DFT results

## HfC in Fm-3m, Sb_Hf defect
optB86b-vdW on r2SCAN geometries results
remark: not checked against measurements
solution energy (against bulk Sb and bulk Hf): 6.85 eV